Simulation summary

At the r2SCAN+rVV10 level, an α-In2Se3-type monolayer of AlInS3 (S-Al-S-In-S from the bottom) (relaxed from a polar start, fourfold metal below and sixfold above) (remark: another form is lower than the polar one) shows a lattice parameter of 3.739 Å.

According to TASK, near-interface Ga_Hf in an a-HfO$_{2}$/a-InGa$_{3}$Zn$_{2}$O$_{8}$ stack (0.5 Å into the amorphous HfO2 from interface 1, at a site bonded to 6 O) (remark: one site in one model; one charge is only metastable; the glass itself may hold the carrier; not converged with the cell's size; the same calculation in HSE06 missed its lab check) has a Fermi level above the amorphous InGa$_{3}$Zn$_{2}$O$_{8}$ VBM at which charge states 0 and -1 have equal formation energy of 0.28 eV.

According to r2SCAN with HSE06 band edges, nickel replacing aluminum in ordered In$_{0.25}$Al$_{0.75}$P (space group P-43m) (an ordered alloy) (remark: less sure for a partly filled d or f shell; the host's gap may be too narrow; this method missed its lab check) has a (1-/0) level relative to the valence band maximum of 1.00 eV, a (1-/0) level's depth below the conduction band minimum of 1.41 eV, a (2-/1-) level relative to the valence band maximum of 2.07 eV and a (2-/1-) level's depth below the conduction band minimum of 0.33 eV.

At the LC-ωPBE-D3(BJ)/SMD//B3LYP-D4 level, cleavage of the Si–Sb bond between Si(OH)$_{3}$ and SbH$_{2}$ by HF$_{2}$⁻ (aq), cluster model of antimony-doped Si (3 further explicit waters, etchant at 1 mol/L, associative path) (remark: this method missed its lab check) shows a G(reactant complex) − G(separated reactants) at 25 °C of 11.3 kJ mol⁻¹, a ΔG‡(TS1) vs. separated reactants (Si–F formation, 25 °C) of 57.6 kJ mol⁻¹, a ΔG(INT1, adduct) at 25 °C relative to separated reactants of 38.0 kJ mol⁻¹, a free energy of intermediate 2, with the bond cleaved and a new group on the centre, relative to the isolated reactants at 25 °C of 3.8 kJ mol⁻¹, a Gibbs energy ΔG of transition state 3 (hydrogen transfer step) with respect to infinitely separated reactants at 25 °C of 16.6 kJ mol⁻¹ and a Gibbs free energy of the product complex relative to the separated reactants at 25 °C of -75.1 kJ mol⁻¹.

According to r2SCAN+rVV10, the 180° wall between polar domains on the (11-20) plane of wurtzite Al$_{0.833}$Mg$_{0.083}$Hf$_{0.083}$N (the armchair inversion boundary, one random arrangement of 240 sites) has a cell length a (monodomain) of 3.169 Å and a lattice parameter c of a single domain of 5.007 Å.

At the r2SCAN on HSE06 geometries level, P on Si's site next to a vacancy of C in 3C-SiC (space group F-43m) (3C polytype, charge +2, spin 1/2, about C3v symmetry, nucleus: Si with 3 C at 1.84 to 1.86 Å, 3.27 Å from the atom with the most spin, mean of 3 alike) shows a N↑ − N↓ in the atom's Voronoi cell of 0.081 electrons.

According to HSE06 ΔSCF, an O atom (bonded to 1 C at 1.42 Å and 1 Si at 1.68 Å with an angle of 116°; 1.4 Å from the defect's centre; 0.4 Å into the amorphous SiO2 from the interface) at a Si vacancy (charge +1; spin moment 1 μB; 0.7 Å into the 4H-SiC from the interface) in a stack of SiO$_{2}$/4H-SiC(11-20) stack (remark: atoms' shifts narrowly missed their lab check; one small model of the interface; the mean of any spin-split line; includes a wider rearrangement of the stack; atoms move off their sites) has an O 1s BE shift (reference: mean peak position inside the amorphous SiO$_{2}$, defect absent) of 0.37 eV.

According to rev-vdW-DF2, atomic Cl on the Mo/Si-terminated tetragonal MoSi2(110) surface (1.9 Cl atoms/nm², most stable site) has a frozen-host frequency of the lowest-lying of the three vibrational modes of the chlorine atom of 41 1/cm, a Cl vibrational frequency (second highest of three modes, frozen lattice) of 62 1/cm and a Cl vib. freq. (fixed host, max. of 3 modes) of 273 1/cm.